[SevenNet-0 (machine-learned potential)] cubic PtNiSi (#216): VRH shear modulus G = 27.56 GPa, isotropic Young's modulus in the Voigt–Reuss–Hill (VRH) scheme = 78.73 GPa, elastic constant C11 = 212.1 GPa, elastic constant C12 = 169.4 GPa, elastic constant C44 = 32.68 GPa